Simulation summary

rs-GaN with 4.17 cation% Sr and 4.17 cation% Si, stress-free, one quasi-random Ga44Sr2Si2N48 cell | HSE06 on r2SCAN+rVV10 geometries (remark: the same calculation in r2SCAN+rVV10 missed its lab check) | relative energy with respect to the wurtzite phase 909.0 meV per formula unit
rock-salt ZnO doped with 41.7 at.% Ca (cation basis), stress-free, one quasi-random Zn28Ca20O48 cell | LDA (remark: the same calculation in r2SCAN+rVV10 missed its lab check) | relative energy with respect to the wurtzite phase -15.6 meV per formula unit
rs-GaN with 25 cation% Zn and 25 cation% Sn, stress-free, one quasi-random Ga24Zn12Sn12N48 cell | PBEsol (remark: the same calculation in r2SCAN+rVV10 missed its lab check) | relative energy with respect to the wurtzite phase 575.3 meV per formula unit
GaN, layered hexagonal, buckling suppressed by constraint, cation-site dopants Li (12.5%) and Hf (25%), stress-free, one quasi-random Ga30Hf12Li6N48 cell | r2SCAN+rVV10 (remark: not checked against measurements) | relative energy with respect to the wurtzite phase 145.3 meV per formula unit
rs-Al0.75Sc0.25N with 8.33 cation% Mg and 8.33 cation% Si, stress-free, one quasi-random Al28Sc12Si4Mg4N48 cell | PBEsol (remark: the same calculation in r2SCAN+rVV10 missed its lab check) | relative energy with respect to the wurtzite phase 109.9 meV per formula unit
layered hexagonal (held flat) Zn0.67Mg0.33O with Ce on 4.17% of the cation sites and compensating vacancies on 4.17% of the cation sites, stress-free, one quasi-random Zn28Mg16Ce2O48 cell | r2SCAN (remark: not checked against measurements) | relative energy with respect to the wurtzite phase 35.6 meV per formula unit
h-BN-like ZnS with 41.7% Mg substitution on the cation sublattice, layers constrained to be planar, stress-free, one quasi-random Zn28Mg20S48 cell | r2SCAN+rVV10 (remark: not checked against measurements) | relative energy with respect to the wurtzite phase 228.7 meV per formula unit
zinc blende AlN with Be on 8.33% of the cation sites and Sn on 8.33% of the cation sites, stress-free, one quasi-random Al40Be4Sn4N48 cell | HSE06 on r2SCAN+rVV10 geometries (remark: not checked against measurements) | relative energy with respect to the wurtzite phase 25.5 meV per formula unit
GaN, layered hexagonal, buckling suppressed by constraint, cation-site dopants Sr (8.33%) and Hf (8.33%), stress-free, one quasi-random Ga40Sr4Hf4N48 cell | HSE06 on r2SCAN+rVV10 geometries (remark: not checked against measurements) | relative energy with respect to the wurtzite phase 387.1 meV per formula unit
lithium and silicon co-doped zinc blende AlN, 2.08 at.% Li and 4.17 at.% Si on the cation sublattice, stress-free, one quasi-random Al45Si2LiN48 cell | HSE06 on r2SCAN+rVV10 geometries (remark: not checked against measurements) | relative energy with respect to the wurtzite phase 60.3 meV per formula unit
rock salt Zn0.67Mg0.33O with Sc on 4.17% of the cation sites and compensating vacancies on 2.08% of the cation sites, stress-free, one quasi-random Zn29Mg16Sc2O48 cell | LDA (remark: the same calculation in r2SCAN+rVV10 missed its lab check) | relative energy with respect to the wurtzite phase 0.0 meV per formula unit
layered hexagonal (held flat) AlN with Sr on 8.33% of the cation sites and Sn on 8.33% of the cation sites, stress-free, one quasi-random Al40Sr4Sn4N48 cell | PBEsol (remark: not checked against measurements) | relative energy with respect to the wurtzite phase 263.1 meV per formula unit
rs-AlN with 8.33 cation% Be and 8.33 cation% Si, stress-free, one quasi-random Al40Be4Si4N48 cell | PBEsol (remark: the same calculation in r2SCAN+rVV10 missed its lab check) | relative energy with respect to the wurtzite phase 270.0 meV per formula unit
rs-AlN with 4.17 cation% Be and 4.17 cation% Si, stress-free, one quasi-random Al44Be2Si2N48 cell | LDA (remark: the same calculation in r2SCAN+rVV10 missed its lab check) | relative energy with respect to the wurtzite phase 241.9 meV per formula unit
layered hexagonal (held flat) Al0.67Sc0.33N with Zn on 2.08% of the cation sites and Hf on 2.08% of the cation sites, stress-free, one quasi-random Al30Sc16HfZnN48 cell | LDA (remark: not checked against measurements) | relative energy with respect to the wurtzite phase 25.3 meV per formula unit
rock salt GaN with Mg on 12.5% of the cation sites and W on 4.17% of the cation sites, stress-free, one quasi-random Ga40Mg6W2N48 cell | LDA (remark: the same calculation in r2SCAN+rVV10 missed its lab check) | relative energy with respect to the wurtzite phase 597.7 meV per formula unit